Formula  Case  Functional  Remark  Result
a-Ga2O3  Ga atom (bonded to 5 O; 3.75 Å from the defect) at interstitial H (charge -1; as a hydroxyl; nearest metals Ga at 2.4 Å, Ga at 2.6 Å, Ga at 2.8 Å, Ga at 2.8 Å and Ga at 2.9 Å)  r2SCAN meta-GGA  such values missed their lab check; a learned potential made the glass; metals trap two of the electrons  C_Q (e²qQ/h) of ⁷¹Ga 17.1 MHz; electric-field-gradient (EFG) asymmetry η 0.26
amorphous mixed oxide of indium, gallium and zinc in the atomic proportions 1:3:6  O atom (bonded to 2 Ga and 2 Zn; 3.68 Å from the defect) at interstitial H (charge +1; as a hydroxyl; nearest metals Zn at 2.3 Å, Zn at 2.4 Å, Ga at 2.5 Å, Zn at 2.6 Å and Ga at 2.7 Å)  r2SCAN meta-GGA  such values missed their lab check; a learned potential made the glass  oxygen-17 quadrupolar coupling C_Q -3.70 MHz; electric-field-gradient (EFG) asymmetry η 0.62
the reactant complex of the gas-phase protolysis Ta(CH3)3Cl2 + CH3C(O)OH → Ta(CH3C(O)O)(CH3)3Cl + HCl  singlet  PBE0-D3(BJ)//ωB97X-D3(BJ)  not checked against measurements  relative enthalpy ΔH at 298 K (isolated reactants taken as zero) -38.4 kJ/mol
self-trapped holes (a peroxide at charge +2) in amorphous InGaZnO4 (cooled at 3 K/ps)  -  HISS  a learned potential made the glass; not checked against measurements, and a related check on crystals missed  std. dev. over VBM sites of the (+2/0) CTL above the VBM 0.13 eV
arsenic dangling bond with two Ga back-bond neighbors near the interface between Al2O3 and As-terminated GaAs(001)  0.7 Å into the GaAs from interface 1, the upper As-terminated (001) face of GaAs against Al2O3, total charge 0, reaction: among the atoms of As-H + H2O, a step that breaks As-H and O-H and forms As-As, Al-O and H-H  r²SCAN + transition-state theory with a kT/h prefactor  one path at one site in one model; a more direct path may be much lower; not checked against measurements  base-10 logarithm of the zero-point-corrected forward rate in s⁻¹ at 125 °C 10.6; base-10 logarithm of the zero-point-corrected forward rate in s⁻¹ at 400 °C 11.8; log10 k_r (s⁻¹, ZPE-corrected, T = 125 °C) 0.5; log10 k_r (s⁻¹, ZPE-corrected, T = 400 °C) 5.8
Sb_i in amorphous TaN  optimized from starting points in the largest free-volume pockets, avg. over sites  r2SCAN meta-GGA  this method missed its lab check; a learned potential made the glass; an estimate, as the glass settled further at some sites; single hops understate the barrier to diffusion  E_sol at the saddle point of the easiest hop, referenced to bulk Sb 5.34 eV
SiO2/Si(001)  Si dangling bond (backed by three Si, a centre of the Pb family) near the interface, 0.9 Å into the Si from interface 1, total charge 0, reaction: Si-F + H2O → Si-OH + HF  r²SCAN + harmonic transition-state theory  one path at one site in one model; the reactants have a lower arrangement; only H's modes are counted, with one too many at the saddle; no tunnelling; not checked against measurements  k_H/k_D for the forward reaction at 125 °C 2.4; k_H/k_D for the forward reaction at 400 °C 1.6
a Si dangling bond (backed by three O) near the interface of SiO2 on Si0.75Ge0.25(110) strained to Si  4.3 Å into the amorphous SiO2 from interface 2, total charge 0, reaction: Si-Cl + H2O → Si-OH + HCl  HISS  one path at one site in one model; an end point may not be fully relaxed; not checked against measurements  reverse activation energy 0.57 eV
gas-phase protolysis MoH2(EtCp)2 + CH3OH → MoH(CH3O)(EtCp)2 + H2  -  ωB97X-D3(BJ)  -  Mo–O internuclear separation for the new bond in the first-listed product 2.03 angstrom; Mayer bond order of the first product's new molybdenum–oxygen bond 0.72; partial atomic charge (Hirshfeld) on Mo in product 1 0.48 e; H–H bond distance (new bond, second product) 0.76 angstrom; H–H Mayer bond order (newly formed bond, second product) 1.00
gas-phase addition reaction of WO2Cl2 with HF giving WO(OH)Cl2F  -  ωB97M-V//ωB97X-D3(BJ)  -  Eckart transmission coefficient for the highest-energy transition state at 100 °C 2; Eckart transmission coefficient for the highest-energy transition state at 200 °C 1.5; Eckart transmission coefficient for the highest-energy transition state at 300 °C 1.3; Eckart transmission coefficient for the highest-energy transition state at 400 °C 1.2
GaN(10-10), with one F on each top Ga and one H on each top N, after adsorbing 6.1 HF per nm²  0.99 nm² cell  r²SCAN+rVV10  a rebuilt layer, which a real surface needn't reach  N_broken (back bonds, per cell) 6
an O vacancy near the interface of monoclinic HfO2(001) on amorphous SiO2  0.8 Å into the monoclinic HfO2 from interface 2  HSE06 hybrid DFT  one site in one model; a metastable level; the defect moves or rebonds away from this site; this method missed its lab check  height of the +2/+1 charge-state transition level above the valence band maximum of monoclinic HfO2 4.54 eV; height of the +1/0 charge-state transition level above the valence band maximum of monoclinic HfO2 4.25 eV
reactant complex of the gas-phase abstraction Ni(tmeda)Cl2 + F → Ni(CH3N(CH3)CH2CHN(CH3)CH3)Cl2 + HF  doublet; tmeda: tetramethylethylenediamine  r²SCAN-D4//ωB97X-D3(BJ)  not checked against measurements; spin-contaminated  relative enthalpy ΔH at 298 K (isolated reactants taken as zero) -256.9 kJ/mol
the gas-phase abstraction Ir(EtCp)(CO)2 + CH3 → Ir(cyclo[C(CHCH3)CHCHCHCH])(CO)2 + CH4  -  transition-state theory with Eckart tunneling on ωB97M-V//ωB97X-D3(BJ)  not checked against measurements  base-10 logarithm of the limiting high-pressure rate constant k_∞ in cm³ molecule⁻¹ s⁻¹ at 100 °C -18.1; base-10 logarithm of the limiting high-pressure rate constant k_∞ in cm³ molecule⁻¹ s⁻¹ at 200 °C -17.2; base-10 logarithm of the limiting high-pressure rate constant k_∞ in cm³ molecule⁻¹ s⁻¹ at 300 °C -16.5; base-10 logarithm of the limiting high-pressure rate constant k_∞ in cm³ molecule⁻¹ s⁻¹ at 400 °C -16.0
shorted capacitor of polar (Pca21) Hf0.5Zr0.5O2 (001) on Ti-ended TiN(111) and under Nb-ended NbN(111)  8 cation planes thick, ordered alloy, rock-salt TiN and rock-salt NbN strained to fit the film, abrupt single-domain model, polarization counted from cubic fluorite, polarized away from the top interface  PBEsol with a finer k-mesh on r²SCAN+rVV10 geometries  the same calculation in HSE06 missed its lab check; an electrode reconstructed; the film became distorted at an interface  n-type SBH (polarization away from the interface) 0.84 eV; n-type Schottky barrier with polarisation pointing towards the interface 0.30 eV; Φ_p (P pointing away from the interface) 3.17 eV; hole Schottky barrier height with polarization pointing toward the interface 3.71 eV
AlClF* dissociation to AlF* + Cl* on the RuAl(110) surface exposing both Al and Ru  -  rev-vdW-DF2  this method missed its lab check  intrinsic activation energy of the surface step, from the adsorbed reactant 0.13 eV